crystal & space group & system & theory & remark & highest Γ-point phonon frequency [1/cm] \\
\hline
barium lead tantalum oxide (Ba$_{3}$PbTa$_{2}$O$_{9}$) & P6$_{3}$/mmc, #194 & - & MACE-MPA-0 (machine-learned potential) & without LO-TO splitting & 796 \\
Fe$_{2}$AsCl & P-6m2, #187 & - & PET-OMat-S (machine-learned potential) & without LO-TO splitting & 248 \\
Ga2PAs & P3m1 & - & DFT (PBE) & without LO-TO splitting & 336 \\
magnesium zinc oxide (Mg$_{3}$Zn$_{4}$O$_{7}$) & Imm2, #44 & - & rigid-ion Morse (force field) & without LO-TO splitting & 696 \\
Mg$_{3}$S$_{2}$Te & P3m1, #156 & - & SevenNet-0 (machine-learned potential) & without LO-TO splitting & 346 \\
Ti2Fe3Ga & P63/mmc & - & PET-OMat-S (machine-learned potential) & without LO-TO splitting & 372 \\
ordered CuBr$_{0.75}$Cl$_{0.25}$ & Pm-3m, #221 & - & DFT (PBEsol) & without LO-TO splitting & 160 \\
cubic K$_{3}$Sb & - & lattice parameters set to K$_{3}$Bi values & optB88-vdW & without LO-TO splitting & 112 \\
strontium zinc oxide (SrZnO$_{2}$) & P4/mmm, #123 & - & DFT (PBEsol) & without LO-TO splitting & 492 \\
indium aluminum arsenide (InAl$_{5}$As$_{6}$) & P3m1, #156 & - & DFT (PBEsol) & without LO-TO splitting & 377 \\
Li2AsTaO6 & R3 & - & MACE-MPA-0+D3(BJ) (machine-learned potential) & without LO-TO splitting & 752 \\
Fe$_{7}$Co intermetallic & Immm, #71 & - & MACE-MPA-0 (machine-learned potential) & without LO-TO splitting & 275 \\